Calculated properties

Crystal; System; Method; Remark; Result
amorphous SiO2 surface bearing 4.1 OH groups per nm²; "reaction O-H* + RuCpEt(CO)2 → O-Ru(C5H5)(CO)2* + C2H6 (RuCpEt(CO)2 = dicarbonyl(cyclopentadienyl)(ethyl)ruthenium) at a full inhibitor layer of bis(dimethylamino)dimethylsilane (bound by SiMe2(NMe2)2 + H* → SiC4H12N* + C2H7N; 2.1 per nm²), surface cell area 1.45 nm², p = 10 Pa"; transition-state theory on r²SCAN+rVV10; "not checked against measurements; a structure isn't fully relaxed; from a constrained structure, not a true saddle; one patch of a glass that a learned potential made; the final products' energy is unknown; the slab has a lower form; with estimated vibrations"; "log10 of the net rate per site in s⁻¹, ignoring competing reactions (150 °C) -34.0; log10 of the net rate per site in s⁻¹, ignoring competing reactions (250 °C) -27.7; log10 of the net rate per site in s⁻¹, ignoring competing reactions (350 °C) -23.4"
pristine Cu(111); "reaction RuCpEt(CO)2 → Ru(C5H5)Et(CO)* + CO* (RuCpEt(CO)2 = dicarbonyl(cyclopentadienyl)(ethyl)ruthenium) at a full inhibitor layer of butanethiol (bound by BuSH → C4H9S* + ½ H2; 6.1 per nm²), less one molecule per cell,, surface cell area 1.48 nm², p = 10 Pa"; transition-state theory on optB88-vdW//r²SCAN+rVV10; "not checked against measurements; the product can fall back, so it assumes a further step that takes 1 s; with estimated vibrations"; "log10 of the net rate per site in s⁻¹, ignoring competing reactions (150 °C) -40.1; log10 of the net rate per site in s⁻¹, ignoring competing reactions (250 °C) -35.1; log10 of the net rate per site in s⁻¹, ignoring competing reactions (350 °C) -31.7"
pristine W(110); "reaction Hf(MeCp)2Me2 → Hf(MeCp)Me2* + MeCp* (Hf(MeCp)2Me2 = dimethylbis(methylcyclopentadienyl)hafnium) at a full inhibitor layer of butanethiol (bound by BuSH → C4H9S* + ½ H2; 6.1 per nm²), less one molecule per cell,, surface cell area 1.48 nm², p = 10 Pa"; transition-state theory on optB88-vdW//r²SCAN+rVV10; "not checked against measurements; from a constrained structure, not a true saddle; the final products' energy is unknown; the inhibitors move aside, over an unknown barrier; the reference layer relaxed to a lower form; with estimated vibrations"; "log10 of the net rate per site in s⁻¹, ignoring competing reactions (150 °C) -71.3; log10 of the net rate per site in s⁻¹, ignoring competing reactions (250 °C) -58.3; log10 of the net rate per site in s⁻¹, ignoring competing reactions (350 °C) -49.4"
clean (100)-oriented TiN surface; "reaction Ru(tmm)(CO)3 → Ru(tmm)(CO)2* + CO* (Ru(tmm)(CO)3 = tricarbonyl(trimethylenemethane)ruthenium) at a full inhibitor layer of diethyl disulfide (bound by Et2S2 → 2 C2H5S*; 2.8 per nm²), surface cell area 1.78 nm², p = 10 Pa"; transition-state theory on optB88-vdW//r²SCAN+rVV10; "not checked against measurements; its electronic state is in doubt; the product can fall back, so it assumes a further step that takes 1 s; with estimated vibrations"; "log10 of the net rate per site in s⁻¹, ignoring competing reactions (150 °C) -23.5; log10 of the net rate per site in s⁻¹, ignoring competing reactions (250 °C) -19.8; log10 of the net rate per site in s⁻¹, ignoring competing reactions (350 °C) -18.5"
amorphous HfO2 surface bearing 6.7 OH groups per nm²; "reaction OctPO3H2* → OctPO3H2 at a full inhibitor layer of octylphosphonic acid (bound by OctPO3H2 + OH* → PC8H17O3* + H* + H2O; 5.0 per nm²), 1.19 nm² supercell"; transition-state theory on HSE06-D3(BJ)//r²SCAN+rVV10; "r2SCAN+rVV10 missed its lab check on layers' densities and losses; from a constrained structure, not a true saddle; one patch of a glass that a learned potential made; the loss may only thin the layer; with estimated vibrations"; "log10 of the net rate per site in s⁻¹, ignoring competing reactions (150 °C) -5.1; log10 of the net rate per site in s⁻¹, ignoring competing reactions (250 °C) 0.4; log10 of the net rate per site in s⁻¹, ignoring competing reactions (350 °C) 4.0; log10 of the net rate per site in s⁻¹, ignoring competing reactions (450 °C) 6.7"
pristine Ru(0001); "reaction [C5H6O2]H* + CoCp2 → [C5H6O2]Co(C5H5)* + CpH (CoCp2 = bis(cyclopentadienyl)cobalt) at a full inhibitor layer of acetylacetone (enol) (bound by Hacac → C5H7O2* + ½ H2; 2.5 per nm²), surface cell area 1.57 nm², p = 10 Pa"; transition-state theory on r²SCAN+rVV10; "not checked against measurements; with estimated vibrations"; "log10 of the net rate per site in s⁻¹, ignoring competing reactions (150 °C) -13.2; log10 of the net rate per site in s⁻¹, ignoring competing reactions (250 °C) -10.9; log10 of the net rate per site in s⁻¹, ignoring competing reactions (350 °C) -9.2"